Calculated properties

| Crystal | System | Functional | Remark | Energy of the parent bulk crystal relative to the bulk monoclinic (P21/c) phase [meV per cation] |
|---|---|---|---|---|
| slab model of the tetragonal HfO₂ (110) surface (P42/nmc, free-standing, 4 cation layers) | 2 oxygen per 26 Å² of each face exchanged for 2 fluorine apiece, indices for lattice parameters 3.6, 3.6 and 5.2 Å | PBEsol on r²SCAN+rVV10 geometries | not checked against measurements | 134.8 |
| (111) slab in vacuum with 5 cation layers cleaved from bulk cubic ZrO₂ (space group P-43m) | 45 Å² surface cell, 4 H₂O added to each of the top and bottom faces | PBEsol on r²SCAN+rVV10 geometries | not checked against measurements | 100.1 |